Simulation summary

[r²SCAN] HoCoGa [Pnma]: formation energy = -0.5 eV per atom
[r²SCAN] YCoAl2 [Cmmm]: formation energy = -0.4 eV per atom
[r²SCAN] iron rhodium germanide (Fe2Rh5Ge) [Pbam, #55]: formation energy = -0.3 eV per atom
[r²SCAN] FeAu8 intermetallic [I4/mmm, #139]: formation energy = 0.0 eV per atom
[r²SCAN+U] Li4NiGeO6 [C2]: formation energy = -1.9 eV per atom
[r²SCAN] tantalum vanadium silicide (TaV2Si6) [C222, #21]: formation energy = -0.4 eV per atom
[r²SCAN] Co3Mn3S8 [R-3m]: formation energy = -0.7 eV per atom
[r²SCAN] Y4MgPd5 intermetallic [P4/mmm, #123]: formation energy = -0.8 eV per atom
[r²SCAN+rVV10] strontium platinum chloride (SrPtCl6) [C2/c, #15]: formation energy = -1.6 eV per atom
[r²SCAN] TaMnCoIr intermetallic [Pmmm, #47]: formation energy = -0.4 eV per atom
[r²SCAN+rVV10] CsKCa2As2 [P4mm]: formation energy = -1.0 eV per atom
[r²SCAN] Re3S4Br [P21/c]: formation energy = -0.7 eV per atom
[r²SCAN] molybdenum aluminum silicide (Mo2AlSi3) [P4mm, #99]: formation energy = -0.4 eV per atom
[r²SCAN+rVV10] barium gold protactinium sulfide (Ba2AuPaS5) [Cmc21, #36]: formation energy = -1.8 eV per atom
[r²SCAN] calcium palladium scandium oxide (CaPdScO4) [C2/c, #15]: formation energy = -2.5 eV per atom
[r²SCAN+rVV10] strontium thorium hafnium phosphide (Sr2ThHfP4) [P2/m, #10]: formation energy = -1.5 eV per atom
[r²SCAN] BaSr3Sn2 intermetallic [Pmc21, #26]: formation energy = -0.8 eV per atom
[r²SCAN+rVV10] C16H14Ag4I5N [Pc, #7]: formation energy = -0.1 eV per atom
[r²SCAN] calcium gallium niobium oxide (Ca4GaNbO8) [P21/c, #14]: formation energy = -3.0 eV per atom
[r²SCAN+U] Mn3Sn(PO4)4 [Pm, #6]: formation energy = -2.3 eV per atom
[r²SCAN] palladium tin silicide (Pd12Sn3Si) [P4/mmm, #123]: formation energy = -0.5 eV per atom
[r²SCAN] cobalt platinum sulfide (Co2PtS4) [Fd-3m, #227]: formation energy = -0.5 eV per atom
[r²SCAN] K2Pt(CN)4Cl2 [P21/c, #14]: formation energy = -0.3 eV per atom
[r²SCAN] Ca8Rh2Ir [Cm]: formation energy = -0.3 eV per atom
[r²SCAN] strontium rhodium gallium antimonide (Sr2Rh4GaSb3) [P-4m2, #115]: formation energy = -0.8 eV per atom
[r²SCAN] bismuth gallium tungsten oxide (BiGaWO6) [P-31c, #163]: formation energy = -2.0 eV per atom
[r²SCAN] Ba2Ir2Sn2B [C2/m]: formation energy = -0.6 eV per atom
[r²SCAN+rVV10] C22H28F2O9 [C2, #5]: formation energy = -0.4 eV per atom
[r²SCAN] calcium magnesium nitride (Ca7Mg2N6) [C2/m, #12]: formation energy = -0.9 eV per atom
[r²SCAN] MgHf2Zn2 intermetallic [P4/mbm, #127]: formation energy = -0.1 eV per atom
[r²SCAN] YSc2Pt intermetallic [Cmcm, #63]: formation energy = -0.7 eV per atom
[r²SCAN] lanthanum titanium iridium germanide (La2TiIr3Ge4) [P-4m2, #115]: formation energy = -0.8 eV per atom